Simulation summary

* Lu2GaInO6 [P-6m2]: LDA hole mass (harmonic mean over directions) 1.198 m_e